First-principles data

the gas-phase oxidative addition Ir(hfac)(CO)2 + SiH4 → IrH(SiH3)(hfac)(CO)2, hfac: hexafluoroacetylacetonate by ωB97X-D3(BJ) -> Hirshfeld charge on Ir in the product 0.13 e